{"formula": "TaTiSe4", "sg": "P-1", "xc": "r2SCAN+rVV10", "computed bandgap energy [eV]": 0.0}
{"formula": "LaPdSn2", "sg": "Cmcm", "case": "(001) surface, 4.6 Å film", "xc": "optB88-vdW", "computed bandgap energy [eV]": 0.0}
{"formula": "Y2LaMg5 (100) surface", "sg": "I4/mmm", "case": "5.3 Å film", "xc": "HISS", "computed bandgap energy [eV]": 0.0}
{"formula": "ZnZr2C", "case": "film, in (001) orientation,, about 9 Å thick (on the ordered crystal's own axes)", "xc": "SG4", "computed bandgap energy [eV]": 0.0}